Cu4SiCS6 [C2] by PET-OMat-S+D3(BJ) (machine-learned potential) => lowest optical phonon at the zone centre (negative if imaginary) 32.70 cm⁻¹
WS2, nanosheet, biaxial strain ε_∥ = -1% by Stillinger-Weber (force field) => energy relative to the unstrained cell 2.813 meV/atom, mean in-plane stress, positive in tension -1.633 N/m
La2CoO4 [#139] by LAK => net moment 0.37 μB/atom
LiHgCrF6 [#163] by PBE+U => net moment 0.33 μB/atom